DFT results

rev-vdW-DF2 predicts that the dissociation of adsorbed HCOOH into CHOH* and O* on Rh(111) bearing 1.3 hexafluoroacetylacetonate per nm² (1.57 nm² cell, hfac: hexafluoroacetylacetonate) (remark: this method missed its lab check on clean surfaces' barriers; the barrier may be too high, as the path starts above the reactants' lowest state; any barrier to entering the layer is left out) has a transition-state energy referenced to the vapour-phase reactant of 0.16 eV.

RPBE//rev-vdW-DF2 predicts that HCOOH(ads) → CHOH(ads) + O(ads) on Ir(111) at a PF3 precoverage of 2.9 nm⁻² (simulation cell of 1.03 nm² in the surface plane) (remark: any barrier to entering the layer is left out) has a transition-state energy referenced to the vapour-phase reactant of 1.29 eV.

RPBE//rev-vdW-DF2 gives the reaction Al(CH3)2Cl* → Al(CH3)2* + Cl* on Al/Ni-terminated NiAl(110) precovered with 2.4 dmap per nm² (1.64 nm² cell, dmap: 1-dimethylamino-2-propoxide) (remark: the layer has a lower arrangement that the search missed; any barrier to entering the layer is left out) a transition-state energy referenced to the vapour-phase reactant of 0.32 eV.

rev-vdW-DF2 predicts that the reaction MoOF4* → MoOF3* + F* on Mo(110) precovered with 10.7 CO per nm² (1.12 nm² cell) (remark: this method missed its lab check on clean surfaces' barriers; any barrier to entering the layer is left out) has a transition-state energy referenced to the vapour-phase reactant of -0.54 eV.